Simulation summary

Compound & Symmetry & Theory & K0 [GPa] \\
\hline
calcium gold antimonide (CaAuSb) & P63/mmc & r2SCAN+rVV10 & 61 \\
beta-Li3PO4 & Pmn21 & DFT (r2SCAN) & 77 \\